- cubic Laves phase MgCu2, neutral copper vacancy defect, copper-rich, 24 atoms/cell: AM05 (remark: doubtful: it includes the strain energy of another functional's geometry) formation energy 1.58 eV
- MgCdTe2 in P3m1, (11-20) surface plane, 4.6 Å slab: DFT (LDA) (remark: doubtful: it includes the strain energy of another functional's geometry) surface energy 0.39 J/m2
- Ga4Al3BN4As4 in P3m1: WC (remark: doubtful: it includes the strain energy of another functional's geometry) formation energy -0.31 eV/atom
- GaAl2Sb3 in P3m1, (11-20) surface plane, 8.7 Å slab: r²SCAN+rVV10 electron affinity 4.13 eV